With TASK, we obtain for Cs₃Ag₃As₂ [No. 166] a calculated excess of the least direct gap over the band gap in TASK of 0.24 eV. With TASK, we obtain for Sr₅Mo₂N₇ [No. 2] a calculated excess of the least direct gap over the band gap in TASK of 0.00 eV. With TASK, we obtain for ordered Mg₀.₄Cd₀.₆Se [No. 36] a calculated excess of the least direct gap over the band gap in TASK of 0.00 eV. With TASK, we obtain for GaAl₂P₃ [No. 9] a calculated excess of the least direct gap over the band gap in TASK of 0.35 eV. With TASK, we obtain for Ba₄Nb₂WO₁₂ [No. 160] a calculated excess of the least direct gap over the band gap in TASK of 0.00 eV. Calculations on La3Ga5SnO14 [P321] with TASK yield a calculated excess of the least direct gap over the band gap in TASK of 0.11 eV. With TASK, we obtain for LiCuGa₂S₄ [No. 82] a calculated excess of the least direct gap over the band gap in TASK of 0.00 eV. Calculations on brownmillerite barium indate with TASK yield a calculated excess of the least direct gap over the band gap in TASK of 0.00 eV. Calculations on Ba3ZnO4 [Pnma] with TASK yield a calculated excess of the least direct gap over the band gap in TASK of 0.00 eV. With TASK, we obtain for Mg₃Ge₉B₃₆C [No. 160] a calculated excess of the least direct gap over the band gap in TASK of 0.00 eV. Calculations on K2CdSiO4 [Pca21] with TASK yield a calculated excess of the least direct gap over the band gap in TASK of 0.08 eV. Calculations on Cd₂OTe [No. 122] with TASK yield a calculated excess of the least direct gap over the band gap in TASK of 0.08 eV. Calculations on InAsO₃ [No. 160] with TASK yield a calculated excess of the least direct gap over the band gap in TASK of 0.48 eV. With TASK, we obtain for CaNb₃O₆ [No. 71] a calculated excess of the least direct gap over the band gap in TASK of 0.03 eV. With TASK, we obtain for CaGa₄O₇ [No. 15] a calculated excess of the least direct gap over the band gap in TASK of 0.00 eV. Calculations on NaNb₃Te₄O₁₆ [No. 11] with TASK yield a calculated excess of the least direct gap over the band gap in TASK of 0.02 eV. With TASK, we obtain for ordered Cd₀.₅Zn₀.₅Se [No. 115] a calculated excess of the least direct gap over the band gap in TASK of 0.00 eV. With TASK, we obtain for tin sesquioxide (Sn₂O₃) [No. 148] a calculated excess of the least direct gap over the band gap in TASK of 0.00 eV. Calculations on Mg₂Ga₂S₅ [No. 164] with TASK yield a calculated excess of the least direct gap over the band gap in TASK of 0.00 eV. Calculations on Ag₂GeTeS₂ [No. 9] with TASK yield a calculated excess of the least direct gap over the band gap in TASK of 0.25 eV. With TASK, we obtain for YNb₃O₉ [No. 26] a calculated excess of the least direct gap over the band gap in TASK of 0.09 eV. With TASK, we obtain for monoclinic zirconia [No. 14] a calculated excess of the least direct gap over the band gap in TASK of 0.04 eV. Calculations on strontium magnesium niobate (Sr₃MgNb₂O₉) [No. 164] with TASK yield a calculated excess of the least direct gap over the band gap in TASK of 0.23 eV. With TASK, we obtain for BaSe3 [P-421m] a calculated excess of the least direct gap over the band gap in TASK of 0.02 eV.